Ga4Al3P4As3 (Cm), neutral O interstitial, 42-atom cell by GGA-PBEsol -> calculated largest energy gap near the Fermi level 1.380 eV, calculated energy of the lowest unoccupied state relative to the highest occupied state 1.380 eV
Ru-Pt-Ni-Al compound RuPtNiAl3 (P4mm), (110)-oriented surface, film 4.3 angstroms in thickness by r²SCAN -> DOS within ~0.2 eV of E_F 0.661 states/eV per atom
BiCaTe2Br (C2/m) by GGA-PBEsol -> direction-averaged hole mass m_h (harmonic mean) 1.535 m₀
NbRbAsO5Cl (P4/nmm) by r²SCAN -> formation energy per atom -2.13 eV/atom
rubidium potassium gallium hydride (RbKGa2H2) (Cm) by r²SCAN (remark: doubtful) -> average nearest-neighbour interatomic distance 2.067 angstrom
Cd2Mg2STe3 (P1), Bi replacing Te (BiTe) (next to 3 Cd and 1 Mg), substituted fraction x = 1/12 by MACE-MPA-0+D3(BJ) (machine-learned potential) -> energy of substitution 1.61 eV
Ga4SeS3 (C2/m), freestanding sheet, 2L by HSE06+D3 -> average nearest-neighbour interatomic distance 2.346 angstrom, vertical height h between the lowest and highest atoms 12.95 angstrom, average interlayer spacing 8.045 angstrom
LiCuGa2Se4 (I-42m) by PBEsol+D3 -> elastic tensor component C33 76.09 GPa, elastic tensor component C44 27.35 GPa, largest normal-mode wavenumber at the simulation cell's Brillouin-zone center 413.5 1/cm, Poisson's ratio ν_H in the Hill approximation 0.330, aggregate compressional wave velocity V_P 4.114 km/s, transverse elastic wave velocity in the polycrystal 2.071 km/s
Ag5CuAu (P2/m) by vdW-DF (remark: doubtful: it includes the strain energy of another functional's geometry) -> mixing enthalpy with respect to R-3m Ag5Cu2 and R-3m Ag5Au2 -15.67 meV per atom
yttrium niobium silicide (YNbSi) (I4/mmm), (001)-oriented surface, film 15.5 angstroms in thickness by r²SCAN -> DOS within ~0.2 eV of E_F 0.765 states/eV per atom
Zn4Cd4S7Se (P3m1), In replacing Zn (InZn) (site 3 of 4), substituted fraction x = 1/12 by HSE (remark: doubtful: it includes the strain energy of another functional's geometry) -> energy of substitution 1.56 eV
ScZrIrAg (F-43m) by mBEEF -> DOS within ~0.4 eV of E_F 0.682 states/eV per atom
CuC2N3 (Cmcm), Sn replacing Cu (SnCu), substituted fraction x = 1/6 by HSE06+D3(BJ) (remark: doubtful) -> calculated largest energy gap near the Fermi level 1.448 eV, total spin magnetic moment of the cell 0.500 μB, largest atomic spin magnetic moment 0.148 μB
MgGe2I6 (C2/m), freestanding sheet, 1-layer by rSCAN -> electron affinity 3.40 eV
Ni-Rh-Al compound NiRh2Al3 (P-3m1), neutral vacant Al site (VAl) (8-fold site), 36-atom cell, chemical potentials of the pure elements by r²SCAN -> E_f 2.32 eV
Mg-In-Al compound Mg6InAl (P4/mmm), Mn replacing Mg (MnMg) (next to 4 In and 8 Mg), substituted fraction x = 1/24 by PET-OMat-S (machine-learned potential) -> energy of substitution 0.66 eV